Simulation summary

Task: estimate the r²SCAN result for WSi2 (C11b), (103)[010] symmetric tilt GB, Ta on W site (W substitutional site, 2.0 Å off the boundary plane, 1 solute/1.00 nm²) (remark: not checked against measurements).
Answer: energy of the segregated solute minus that of the solute on a substitutional site in bulk WSi2 -0.10 eV